DFT results

We ran DFT (LDA) on Hf0.5Zr0.5O2:Si (6.25 cat%) in the monoclinic P21/c phase (clamped to the polar phase's (001) plane at +3% biaxial strain, in its own lowest orientation, one quasi-random Hf15Zr15Si2O64 cell) (remark: not checked against measurements) and found that its calculated band-gap energy (counting any defect levels) is 3.72 eV.